Formula & Case & Functional & FWHM at room temperature of the luminescence from hole capture by a centre of charge +1 [eV] \\
\hline
normal spinel MgAl2O4 & Nb at the Mg position (NbMg) & HSE06 & 0.82 \\